Simulation summary

MoRu4Ga3 (I4/mmm) / r2SCAN / distance between the nearest ruthenium and gallium atoms: 2.60 Å / distance between the nearest molybdenum and ruthenium atoms: 2.63 Å
Sc6Mg5Bi (Cmmm) / r2SCAN / distance between the nearest scandium and magnesium atoms: 3.03 Å / distance between the nearest scandium and bismuth atoms: 3.12 Å
Y3Rh8Sn (R3m) / r2SCAN / minimum Rh–Rh interatomic distance: 2.62 Å / distance between the nearest yttrium and rhodium atoms: 3.02 Å / distance between the nearest rhodium and tin atoms: 3.03 Å
Zr5Rh6Zn (Immm) / r2SCAN / distance between the nearest zirconium and rhodium atoms: 2.72 Å / distance between the nearest rhodium and zinc atoms: 2.81 Å